RPBE predicts that the (100) Mo2Ti2CN surface (I-4m2) (6.4 Å thick film) has a calculated band gap Eg of 0.0 eV. revPBE gives Hf3AsPS3 (P-6) a calculated band gap Eg of 0.0 eV. PBE0@PBE predicts that Hf3ZrS4Se4 (P3m1) has a calculated band gap Eg of 2.0 eV. rSCAN predicts that a (110) thin film of CuY (thickness ≈ 7 Å, Sc substituted for the outermost Y) has a calculated band gap Eg of 0.0 eV. DFT-PBEsol gives MnVB2 (Amm2) a calculated band gap Eg of 0.0 eV. DFT (r2SCAN) predicts that CsCl-type CsH (Pm-3m) has a calculated band gap Eg of 3.2 eV. In experiments on CsH (Fm-3m), the band gap is 4.4 eV (at zero pressure). GLLB-SC gives the (100) β-Ga2O3 surface (C2/m) (17.9 Å thick film) a calculated band gap Eg of 4.6 eV. Measurements on bulk Ga2O3 (β, C2/m) find an optical gap of 4.7 eV (single crystal, (100) face, UV transmission). DFT (LDA) gives the (100) D023 Al3Zr surface (I4/mmm) (6.0 Å thick film) a calculated band gap Eg of 0.0 eV. Experimentally, bulk Al3Zr (tetragonal, I4/mmm) has a band gap of 0 eV (a metal, no gap). B3LYP gives ScBiAlGaO6 (R3) a calculated band gap Eg of 4.6 eV. HSE06@PBE gives the (11-20) ordered AlAs0.5P0.5 surface (P3m1) (5.9 Å thick film) a calculated band gap Eg of 1.8 eV. AM05 predicts that Ca2SbBr (P-6m2) has a calculated band gap Eg of 1.5 eV. r2SCAN+SOC gives LaSH (P4/nmm) a calculated band gap Eg of 0.4 eV.